Computed values

Formula & Symmetry & Theory & Result \\
\hline
Mg$_4$Pt$_{15}$Zn & P4/mmm, No. 123 & r2SCAN meta-GGA & states at Fermi level with spin-orbit coupling 0.97 per eV per atom; cohesive energy with spin-orbit coupling 4.82 eV/atom \\
Y6IrS4 & Cmcm & r2SCAN meta-GGA & states at Fermi level with spin-orbit coupling 0.41 per eV per atom; cohesive energy with spin-orbit coupling 5.73 eV/atom \\
La2AuAl3 & P63/mmc & r2SCAN meta-GGA & states at Fermi level with spin-orbit coupling 0.42 per eV per atom \\
FeTaTe$_5$ & Cmcm, No. 63 & r2SCAN+rVV10 & states at Fermi level with spin-orbit coupling 0.37 per eV per atom \\